DFT results

## MgPd4Sn2 (space group R-3m), (0001) slab, 14.5 Å film
PBEsol results
surface energy: 0.78 J/m^2

## CsGaP (space group Immm), (100) surface, 7.7 Å film
r2SCAN+D3(BJ)-ATM+SOC results
ionization energy: 3.72 eV

## AgBaGa6 (space group P4/mmm), neutral N in an interstitial position (N_i), 32-atom cell
r2SCAN+D3(BJ) results
remark: doubtful: the average over energy may be far from the value at the Fermi level itself, and can even change the other way
DOS near E_F (about ±0.4 eV): 0.257 states/eV per atom

## Ag2Cu (space group P-3m1), Li substituting for Ag (LiAg) (site 1 of 3), 1 in 24
HSE06 results
ΔE_sub: -0.56 eV

## Ni3AgSn2Bi (space group Cm), (010) surface, 8.3 Å film
HISS results
DOS near E_F (about ±0.2 eV): 0.417 states/eV per atom

## Co4Ni (space group C2/m)
rev-vdW-DF2+SOC results
DOS near E_F (about ±0.2 eV): 1.116 states/eV per atom
largest atomic spin magnetic moment: 1.583 μ_B
maximum absolute m_orb over all atomic sites: 0.069 μ_B

## AlHf5Pb2 (space group I4/mcm), (101) slab, 4.9 Å film
PBEsol results
work function φ: 4.27 eV

## AlCuRh14 (space group P4/mmm), neutral Al on the Rh site (AlRh) (site 4 of 5), 32-atom cell, from the pure elements
PET-OMAD-S (machine-learned potential) results
ΔE_f: -1.99 eV

## Pb7Se6Te (space group C2/m)
HSE06 results
E_form: -0.58 eV/atom

## Cs2O5Se2 (space group P1)
PBEsol results
unit-cell parameter a: 5.357 angstrom
b: 6.086 angstrom
cell parameter along the c axis: 7.996 angstrom

## La2Rh4ZnGa3 (space group P-4m2), neutral Ga vacancy (5-fold site), 30-atom cell
r2SCAN+rVV10+SOC results
DOS near E_F (about ±0.4 eV): 0.456 states/eV per atom

## AsCuSe2, slab cut parallel to the (100) plane, about 8 Å thick (on the ordered crystal's own axes), with Bi for the outermost As
MS0 results
electron affinity (EA): 3.98 eV

## BrHK2O (space group P21/m), (100) slab, 12.6 Å film
SCAN results
calculated E_gap: 3.96 eV

## Mo3As (space group Pm-3n)
PBEsol+DMFT results
largest local d moment surviving at long times in the paramagnet: 0.063 μ_B
largest unscreened (instantaneous) d-shell local moment: 1.755 μ_B
quasiparticle mass renormalization: 1.106

## NbRh (space group P21/m), (010) slab, 13.6 Å film
LDA results
calculated E_gap: 0.00 eV
expt.: bulk NbRh (L1_0, P4/mmm): band gap = 0 eV (a metal, no gap)

## O6SnV2 (space group Cm)
PBEsol results
E_form: -2.09 eV/atom